First-principles data

When the (100) facet of Ga(NH3)F3 (No. 39) (terminated by a half-occupied layer of F over H) is calculated with r2SCAN+rVV10, the filled surface states above valence top is 0.59 eV and the tensile surface stress averaged over directions is 0.7 N/m.
When the (111) facet of bonaccordite (Ni2FeO2(BO3)) (terminated by FeO (out of FeO2B) over O, OB (out of FeO2B) and Ni2O4) is calculated with r2SCAN+U, the filled surface states above valence top is 0.16 eV, the empty surface states below conduction bottom is 0.79 eV and the tensile surface stress averaged over directions is 0.5 N/m.
We ran r2SCAN+rVV10 on the (101) facet of manganese gallium selenide (MnGa2Se4) (No. 111) (terminated by a half-occupied layer of GaSe2 over Se) and found that its filled surface states above valence top is 0.30 eV and its tensile surface stress averaged over directions is 0.1 N/m.
When the (010) facet of rubidium trisulfide (Rb2S3) (No. 36) (terminated by S over 2 S) is calculated with r2SCAN+rVV10, the filled surface states above valence top is 0.55 eV and the tensile surface stress averaged over directions is 0.0 N/m.